a constant relaxation time in r2SCAN with spin-orbit coupling gives tetragonal Al2 Ga1 P3 [P-4m2, #115] (temperature: 300, doping: 20) a constant-relaxation-time thermoelectric power for 10²⁰ electrons/cm³ at room temperature of -108 uV/K and a Seebeck coefficient at room temperature and a hole concentration of 10²⁰ cm⁻³ in the constant relaxation time approximation of 179 uV/K.

r2SCANh gives orthorhombic Au1 Li2 Na1 O2 [Pnnm, #58] a calculated smallest valence-to-conduction band separation at the same k-point of 3.67 eV, a density of 6.06 g/cm^3 and an energy relative to the most stable decomposition products of 19 meV per atom.

r2SCAN gives orthorhombic La2 Ni2 Sn1 [Immm, #71] a mean atomic volume of 22.3 A^3/atom.

r2SCAN+rVV10 gives tetragonal Na4 Se4 Sn1 [P-42m, #111] a density of 3.15 g/cm^3 and an atomisation energy per atom of 3.07 eV/atom. In experiments on Na4 Se4 Sn1 (tetragonal), the density is 3.61 g/cm³ (single crystal, calculated from X-ray cell).

r2SCAN predicts that trigonal K3 Lu1 O8 V2 [P-3m1, #164] has an enthalpy of formation of -2.80 eV/atom.

r2SCAN+rVV10 gives tetragonal I1 O2 Pb1 Sb1 [I4mm, #107] a mean atomic volume of 21.2 A^3/atom.

PBE predicts that KCrMoF7 [P21/m] has an enthalpy of formation of -2.51 eV/atom.

r2SCAN predicts that EuIrZn2Sb [I4mm] has an elastic shear modulus of 24 GPa and a modulus of elasticity of 64 GPa.

r2SCAN+rVV10 predicts that orthorhombic P2 Si1 [Pmc21, #26] has a calculated E_g of 1.58 eV. In the lab, P2 Si1 (phase not stated) shows a band gap of 2.0 eV.

r2SCAN+rVV10 gives tetragonal Ba1 Sb2 Zn1 [I4/mmm, #139] a magnetization M of 0.00 Bohr magnetons per atom.

r2SCAN+rVV10 gives tetragonal Ag2 Cd4 Pd1 Pt1 [P4/mmm, #123] an enthalpy of formation of -0.26 eV/atom.

r2SCAN+rVV10 predicts that tetragonal Br6 Cu1 Ti1 [P-421m, #113] (remark: the magnetic order is undecided) has a max. atomic moment of 0.48 μ_B, a net magnetization of 0.05 T, an unsigned degree of spin polarisation at E_F of 81 % and an energy of the lowest non-ferromagnetic order relative to the ferromagnetic state of 0.0 meV per magnetic atom.

r2SCAN predicts that monoclinic Cr1 F4 In1 Rb1 [Cm, #8] has a mean atomic volume of 19.3 A^3/atom.

HSE06 predicts that calcite-type SrCO3 has a calculated E_g of 6.49 eV.

r2SCAN predicts that rhombohedral Co7 Cu2 Ni1 [R-3m, #166] (remark: the magnetic order is undecided) has a max. atomic moment of 1.95 μ_B, a net magnetization of 1.41 T, an unsigned degree of spin polarisation at E_F of 55 % and an energy of the lowest non-ferromagnetic order relative to the ferromagnetic state of 2 meV per magnetic atom.

HSE06 predicts that tetragonal K1 Se2 Tl1 [I4/mcm, #140] has a calculated smallest valence-to-conduction band separation at the same k-point of 1.98 eV.

PBE predicts that tetragonal Fe2 H2 O7 Sr3 [I4/mmm, #139] has a mean atomic volume of 14.3 A^3/atom.

HSE06 predicts that tetragonal La2 N2 S2 Zr1 [I4/mmm, #139] has a calculated smallest valence-to-conduction band separation at the same k-point of 1.63 eV.

r2SCAN predicts that hexagonal Cu3 Hf2 Ti2 [P6/mmm, #191] has a mean atomic volume of 15.6 A^3/atom.

PBE predicts that orthorhombic Ni5 Pd1 Ti2 [Cmcm, #63] has a mean atomic volume of 12.4 A^3/atom.

r2SCAN+rVV10 gives hexagonal Cu1 Mn3 Y2 [P63/mmc, #194] a mean atomic volume of 18.7 A^3/atom.

r2SCAN+rVV10 predicts that tetragonal Be1 Fe4 S5 [P4/n, #85] has a max. atomic moment of 3.12 μ_B, a net magnetization of 0.00 T and an energy of the lowest non-ferromagnetic order relative to the ferromagnetic state of -218 meV per magnetic atom.

r2SCAN+rVV10 gives tetragonal Cu1 Fe1 Rb1 S2 [I-4m2, #119] a density of 4.39 g/cm^3, an energy relative to the most stable decomposition products of 47 meV per atom and an atomisation energy per atom of 4.00 eV/atom.

PBE gives monoclinic Cd1 F6 Fe2 [C2/m, #12] a mean atomic volume of 13.4 A^3/atom.

r2SCAN+D4 gives monoclinic (C4H4N2)(I2) [C2/m, #12] a magnetization M of 0.00 Bohr magnetons per atom.

r2SCAN predicts that monoclinic Cr1 Fe1 H2 O4 [P21/c, #14] has a magnetization M of 0.00 Bohr magnetons per atom.

PBE predicts that orthorhombic B6 Ce1 Co2 [Immm, #71] has a density of 6.62 g/cm^3, an atomisation energy per atom of 6.27 eV/atom and a DOS(E_F) of 0.75 per eV per atom.

r2SCAN predicts that hexagonal Gd1 Ir4 Ni1 [P63/mmc, #194] has a K_0 of 238 GPa.

r2SCAN+rVV10 predicts that monoclinic Cl4 O3 U2 [C2/m, #12] has an enthalpy of formation of -2.72 eV/atom.

r2SCAN gives tetragonal Co5 Si3 V2 [I4/m, #87] an enthalpy of formation of -0.45 eV/atom.

r2SCAN predicts that trigonal Al1 C1 N1 Si1 [P3m1, #156] has an enthalpy of formation of -0.93 eV/atom.

r2SCAN+U predicts that monoclinic Ce1 O6 U2 [C2/c, #15] has a mean atomic volume of 13.6 A^3/atom.